Calculated properties

| formula | symmetry | case | method | remark | result |
|---|---|---|---|---|---|
| orthorhombic RuCo2NiSi8 | Cmmm | +2% biaxial strain in (001), no Poisson relaxation | GFN1-xTB (tight binding) | doubtful: it relaxed to a cell whose proportions differ from the given one's by over 8% | E_strained − E_unstrained 10.21 meV atom⁻¹; ⟨σ_∥⟩ (tension positive) 5.234 GPa |
| rhombohedral ordered Mg0.5Zn0.5SnO3 | R3 | +1.5% biaxial strain in (0001), no Poisson relaxation | DFT (PBEsol) | - | E_strained − E_unstrained 6.520 meV atom⁻¹; ⟨σ_∥⟩ (tension positive) 5.946 GPa |
| GeSb2Te4 | - | 2D form, uniaxially strained in-plane by +1%, normal to a shortest lattice vector | rSCAN | - | E_strained − E_unstrained 0.487 meV atom⁻¹; σ_2D (uniaxial, tensile positive) 0.813 N/m |
| cubic KNbO3 | Pm-3m | (001) in-plane biaxial strain of -2% | DFT (PBEsol) | - | E_strained − E_unstrained 16.40 meV atom⁻¹; ⟨σ_∥⟩ (tension positive) -10.49 GPa |
| tetragonal MgGd2Ge2 | P4/mbm | (100) in-plane biaxial strain of +1% | SevenNet-0 (machine-learned potential) | - | E_strained − E_unstrained 1.327 meV atom⁻¹; ⟨σ_∥⟩ (tension positive) 0.908 GPa |
| CdZnSeTe | P3m1 | +0.8% uniaxial strain along [11-20] | DFT (PBEsol) | - | E_strained − E_unstrained 0.293 meV atom⁻¹; tension-positive uniaxial stress 0.419 GPa |
| orthorhombic TiSnS4 | Imma | +1% axial strain in the [100] direction | DFT (PBE) | - | E_strained − E_unstrained 0.506 meV atom⁻¹; tension-positive uniaxial stress 0.799 GPa |
| ferroelectric LiNbO3 | R3c | (11-20) in-plane biaxial strain of +1.5% | PET-OMat-S (machine-learned potential) | - | E_strained − E_unstrained 3.030 meV atom⁻¹; ⟨σ_∥⟩ (tension positive) 2.920 GPa |
| 2H-CuGaO2 | P63/mmc | (0001) in-plane biaxial strain of -1.5% | DFT (PBEsol) | - | E_strained − E_unstrained 4.510 meV atom⁻¹; ⟨σ_∥⟩ (tension positive) -4.697 GPa |
| orthorhombic ZnGeN2 | - | (001) in-plane biaxial strain of -2.4% | CHGNet 0.3.0+D3(BJ) (machine-learned potential) | - | E_strained − E_unstrained 11.16 meV atom⁻¹; ⟨σ_∥⟩ (tension positive) -6.982 GPa |
| 8H-SiC | - | (0001) in-plane biaxial strain of +2% | Tersoff (force field) | - | E_strained − E_unstrained 14.69 meV atom⁻¹; ⟨σ_∥⟩ (tension positive) 10.95 GPa |
| rhombohedral Sb | - | -3% biaxial strain in (10-10), no Poisson relaxation | vdW-DF-C09 | - | E_strained − E_unstrained 19.75 meV atom⁻¹; ⟨σ_∥⟩ (tension positive) -3.593 GPa |